First-principles data

Calculations on Lu2H3Br2 [R-3m] with r²SCAN+rVV10 yield a density ρ of 7.75 g/cm³, an energy relative to competing phases of 191 meV/atom, an E_coh of 3.83 eV/atom and a Fermi-level density of states of 0.36 per eV per atom.
With HSE, we obtain for CuAuI2 [Pccm] a calculated electronic band gap of 1.87 eV.
Calculations on tetragonal palladium(II) oxide [P42/mmc] with r²SCAN+rVV10 yield a formation energy from the elements of -0.61 eV/atom. Measurements on PdO (P42/mmc) find a formation enthalpy of -26.8 kcal/mol (standard value).
With r²SCAN, we obtain for ZrO2 (zirconium dioxide) [Pnma] an electronic contribution to the dielectric constant from r2SCAN of 4.69. In experiments on ZrO2 (phase not stated), the electronic permittivity is 4.8 (from refractive index squared).
With Boltzmann equation in PET-MAD, on a structure that the potential relaxed and DFT didn't, we obtain for LiMgVO4 [Imma] (temperature: 300) an off-diagonal share of the lattice thermal conductivity at 300 K in an MLIP-based BTE calculation of 16 %, a four-phonon scattering fraction for heat-carrying phonons at 300 K (BTE, MLIP) of 15 % and a MLIP-BTE mean free path Λ_50 at 50% thermal conductivity accumulation at 300 K of 13.8 nm.
With GGA-PBEsol, we obtain for Li3Sn [Fm-3m] a volume of 17.2 Å³/atom.
With r²SCAN, we obtain for thortveitite-type cadmium pyrovanadate an ε(0) of 12.0.
With r²SCAN+D4, we obtain for BiCl (bismuth monochloride) [C2/m] a magnetic moment of 0.00 μB per atom.
With r²SCAN, we obtain for Ge2SiC3 [Cmc21] a density ρ of 5.10 g/cm³, an energy relative to competing phases of 249 meV/atom and an E_coh of 5.73 eV/atom.
Calculations on VOBrCl [C2] with r²SCAN+rVV10 yield a density ρ of 3.80 g/cm³, an energy relative to competing phases of 1 meV/atom and an E_coh of 4.46 eV/atom.
Calculations on KBaSb [P63/mmc] with r²SCAN+rVV10 yield a shear modulus of 14.8 GPa and a Young's modulus (Y) of 37.3 GPa.
Calculations on kesterite Cu2CdGeS4 [I-4] with Pollmann-Büttner model on r²SCAN, with the ions' screening yield a phonon-screened direct-exciton binding energy E_b of 0.0120 eV and an exciton radius for the direct transition with phonon screening of 53.3 angstrom.